Simulation summary

orthorhombic Sr2Ge (Pnma, No. 62) by r2SCAN meta-GGA => clamped-ion dielectric permittivity ε(∞) 12.8, lattice contribution to the permittivity ε_latt 12.1, n 3.58, birefringence 0.146, sub-gap reflectivity R 0.317, electronic polarisability 19.2 Å³ per formula unit
Cs3Fe2S4 (Pnma, No. 62) by r2SCAN+rVV10 and HSE06 => clamped-ion dielectric permittivity ε(∞) 4.83, lattice contribution to the permittivity ε_latt 4.31, n 2.20, birefringence 0.665, sub-gap reflectivity R 0.140, electronic polarisability 35.6 Å³ per formula unit